Calculated properties

Q: What does HSE06 on r2SCAN geometries give for a Zn atom (neighbours O at 1.94, 1.96 and 2.09 Å; H at 1.75 Å; nearest metal In at 3.02 Å; 1.75 Å from the defect) at an O vacancy holding one H (charge +1; as H on metal; the missing O was bonded to 1 In and 2 Zn; nearest metals Zn at 1.8 Å, In at 2.0 Å, Zn at 3.0 Å, Zn at 3.1 Å and Ga at 3.1 Å) in amorphous InGaZnO_x (In/Ga/Zn molar ratio 1/1/4) (remark: such values missed their lab check; a learned potential made the glass)?
A: The ⁶⁷Zn quadrupole coupling constant (C_Q) is -18.5 MHz and the EFG tensor asymmetry is 0.58.